RPBE ΔSCF on r²SCAN+rVV10 geometries run on bare RuAl(110), surface Ru atom (bonded to H, 6 Al and 4 Ru; 0.1 Å above the adsorbate-free surface's top heavy atom) beside intact adsorbed SiMe4, coverage 1.00 per nm² (remark: its lab check passed, but had no case like this) finished: binding energy offset of the ruthenium 3d5/2 photoemission peak from the substrate's own peak = -0.08 eV